Computed values

RhPt₂Zn (R3̄m, No. 166), (101̄0) surface, slab thickness = 7.9 Å / HSE (remark: doubtful) / spin polarisation in the vicinity of the Fermi level: -31.10 %
TiPdP, (001)-oriented film, ~11 Å thick, indexed on the ordered crystal's axes, outermost Ti replaced by Hf / r²SCAN / electron work function: 3.8 eV
CaMgSi2P4 (I-4) / r²SCAN (remark: doubtful) / effective mass of electrons: 0.31 mₑ
Sn2Pt2S7Te (Cm), neutral Te-on-Sn antisite (next to 5 S and 1 Te), 24-atom cell / GW (G₀W₀@r2SCAN) (remark: doubtful) / computed largest energy gap near the Fermi level: 0.836 eV / computed highest occupied to lowest unoccupied eigenvalue gap: 0.836 eV
K₂YO₆I (Fm3̄m, No. 225), (110) surface, slab thickness = 5.8 Å / HSE12 / EA: 2.8 eV
RbSbF3Br (P-1), Ge substituting for Sb, 1 in 6 / HSE (remark: doubtful: the result may have an error that comes from the set-up or the analysis) / maximum local spin moment: 0.175 μB
dysprosium monoselenide (Fm3̄m, No. 225), (001) surface, slab thickness = 11.5 Å / GGA-PBEsol / N(E) within ~0.2 eV of EF: 3.649 states/eV per atom / spin polarisation in the vicinity of the Fermi level: -92.84 % / maximum local spin moment: 4.480 μB
Co3AlSi5 (P-1), neutral Al-on-Si antisite (site 2 of 3), 36-atom cell / HSE / N(E) within ~0.4 eV of EF: 0.341 states/eV per atom
TaRuGe (P6̄m2, No. 187), (112̄0) surface, slab thickness = 8.5 Å / GAM / N(E) within ~0.2 eV of EF: 1.033 states/eV per atom
Y2RuIn3 (P63/mmc), (10-10) surface, 10.0 Å film / HSE / computed band gap Eg: 0.0 eV
UCu₂P₂O₁₀ (C2/m, No. 12) / r²SCAN / maximum local spin moment: 0.701 μB
Ru2PtCuAl2 (P4/mmm), Ag substituting for Pt, 1 in 4 / r²SCAN / a-axis length: 3.034 Å / c lattice constant: 8.805 Å / mean dopant-site bond length (CN = 14): 2.847 Å / relative variation of the volume per atom: 0.981 %
AuAlS₂ (Ibam, No. 72), Cd substituting for Al, 1-in-8 replacement / r2SCAN+D3(BJ) / a-axis length: 6.373 Å / length of lattice vector b: 8.901 Å / c lattice constant: 5.988 Å / mean dopant-site bond length (CN = 4): 2.530 Å / relative variation of the volume per atom: 0.008 %
Y₂CS (P6₃/mmc, No. 194) / SevenNet-0 (machine-learned potential) / formation energy from the elements: -1.3 eV atom⁻¹
Mg₂PtPd₃ (Cmmm, No. 65), (100) surface, slab thickness = 8.0 Å / optB88-vdW / electron work function: 4.5 eV
BeZnCuGaS4 (I-4) / LDA (remark: doubtful: it includes the strain energy of another functional's geometry) / enthalpy of mixing ΔH_mix from the I4̄2m end members Be₂CuGaS₄ and Zn₂CuGaS₄: -5.520 meV atom⁻¹